First-principles data

Task: estimate the r2SCAN meta-GGA result for Mn5NbTi4 (space group P4/mmm, #123).
Answer: electron occupation of the 3d subshell per titanium atom 3.0, normalized first moment of the occupied Ti 3d projected density of states about EF -1.75 eV, electron occupation of the 4d subshell per niobium atom 4.3, normalized first moment of the occupied Nb 4d projected density of states about EF -2.59 eV, electron occupation of the 3d subshell per manganese atom 5.9 and normalized first moment of the occupied Mn 3d projected density of states about EF -1.86 eV

Q: What does r2SCAN meta-GGA give for Al2MgSc3 (space group P4/mmm, #123)?
A: The electron occupation of the 3d subshell per scandium atom is 2.0, the normalized first moment of the occupied Sc 3d projected density of states about EF is -1.48 eV, the electron occupation of the 3p subshell per aluminum atom is 2.5 and the normalized first moment of the occupied Al 3p projected density of states about EF is -2.49 eV.

Task: estimate the r2SCAN meta-GGA result for BaCd2Ti2O7 (space group Imm2).
Answer: electron occupation of the 2p subshell per oxygen atom 5.1 and VBM-referenced center of mass of the occupied O 2p partial DOS -2.53 eV

Q: What does r2SCAN meta-GGA give for Cr6YGe6 (space group Amm2, #38)?
A: The electron occupation of the 4p subshell per germanium atom is 2.9 and the normalized first moment of the occupied Ge 4p projected density of states about EF is -3.50 eV.

Task: estimate the r²SCAN+U result for Ti2CeLaO6 (space group Pmn21, #31).
Answer: electron occupation of the 4f subshell per cerium atom 1.2, VBM-referenced center of mass of the occupied Ce 4f partial DOS -0.77 eV, electron occupation of the 3d subshell per titanium atom 2.1, VBM-referenced center of mass of the occupied Ti 3d partial DOS -3.82 eV, electron occupation of the 2p subshell per oxygen atom 4.9 and VBM-referenced center of mass of the occupied O 2p partial DOS -5.02 eV

Q: What does r²SCAN+rVV10 give for C17H19MnO2 (space group P-1)?
A: The electron occupation of the 3d subshell per manganese atom is 5.8, the VBM-referenced center of mass of the occupied Mn 3d partial DOS is -1.46 eV, the electron occupation of the 1s subshell per hydrogen atom is 0.7, the VBM-referenced center of mass of the occupied H 1s partial DOS is -5.70 eV, the electron occupation of the 2p subshell per carbon atom is 2.8 and the VBM-referenced center of mass of the occupied C 2p partial DOS is -5.00 eV.

Q: What does r2SCAN meta-GGA give for ZnBa2N2 (space group I4/mmm, #139)?
A: The electron occupation of the 5p subshell per barium atom is 6.0, the VBM-referenced center of mass of the occupied Ba 5p partial DOS is -12.53 eV, the electron occupation of the 3d subshell per zinc atom is 9.9, the VBM-referenced center of mass of the occupied Zn 3d partial DOS is -6.89 eV, the electron occupation of the 2p subshell per nitrogen atom is 4.7 and the VBM-referenced center of mass of the occupied N 2p partial DOS is -1.47 eV.

Task: estimate the r2SCAN meta-GGA result for CoIr5 (space group C2/m).
Answer: electron occupation of the 3d subshell per cobalt atom 7.6, normalized first moment of the occupied Co 3d projected density of states about EF -2.66 eV, electron occupation of the 5d subshell per iridium atom 7.9 and normalized first moment of the occupied Ir 5d projected density of states about EF -3.88 eV

Task: estimate the r²SCAN+rVV10 result for rock-salt HoPo.
Answer: electron occupation of the 5d subshell per holmium atom 2.3, normalized first moment of the occupied Ho 5d projected density of states about EF -3.27 eV, electron occupation of the 6p subshell per polonium atom 4.4 and normalized first moment of the occupied Po 6p projected density of states about EF -4.64 eV

Q: What does r2SCAN meta-GGA give for Sn2InZr (space group P4/mmm, #123)?
A: The electron occupation of the 4d subshell per zirconium atom is 3.2, the normalized first moment of the occupied Zr 4d projected density of states about EF is -1.70 eV, the electron occupation of the 5s subshell per indium atom is 1.3, the normalized first moment of the occupied In 5s projected density of states about EF is -4.97 eV, the electron occupation of the 5p subshell per indium atom is 1.8 and the normalized first moment of the occupied In 5p projected density of states about EF is -4.14 eV.

Task: estimate the r²SCAN+rVV10 result for HgAgAt2 (space group P-1, #2).
Answer: electron occupation of the 4d subshell per silver atom 9.9, VBM-referenced center of mass of the occupied Ag 4d partial DOS -3.46 eV, electron occupation of the 5d subshell per mercury atom 10, VBM-referenced center of mass of the occupied Hg 5d partial DOS -6.47 eV, electron occupation of the 6p subshell per astatine atom 5.4 and VBM-referenced center of mass of the occupied At 6p partial DOS -2.01 eV

Task: estimate the r²SCAN+U result for Ni2HTeO6 (space group P1, #1).
Answer: electron occupation of the 5p subshell per tellurium atom 1.2, VBM-referenced center of mass of the occupied Te 5p partial DOS -5.83 eV, electron occupation of the 2p subshell per oxygen atom 5.0 and VBM-referenced center of mass of the occupied O 2p partial DOS -3.22 eV

Task: estimate the r2SCAN meta-GGA result for Ca2IrPt3Al4 (space group P-4m2).
Answer: electron occupation of the 5d subshell per iridium atom 8.3, normalized first moment of the occupied Ir 5d projected density of states about EF -2.84 eV, electron occupation of the 5d subshell per platinum atom 9.1, normalized first moment of the occupied Pt 5d projected density of states about EF -4.02 eV, electron occupation of the 3p subshell per aluminum atom 2.3 and normalized first moment of the occupied Al 3p projected density of states about EF -3.59 eV

Q: What does r²SCAN+rVV10 give for Tl2GeSe2S (space group C2/m, #12)?
A: The electron occupation of the 4p subshell per selenium atom is 4.5, the VBM-referenced center of mass of the occupied Se 4p partial DOS is -2.02 eV, the electron occupation of the 3p subshell per sulfur atom is 4.5 and the VBM-referenced center of mass of the occupied S 3p partial DOS is -2.98 eV.

Q: What does r2SCAN meta-GGA give for ZnAuAgHf (space group F-43m, #216)?
A: The electron occupation of the 3d subshell per zinc atom is 9.9 and the normalized first moment of the occupied Zn 3d projected density of states about EF is -7.63 eV.

Q: What does r2SCAN meta-GGA give for Lu2ZnO4 (space group C2/m)?
A: The electron occupation of the 2p subshell per oxygen atom is 5.0 and the VBM-referenced center of mass of the occupied O 2p partial DOS is -2.18 eV.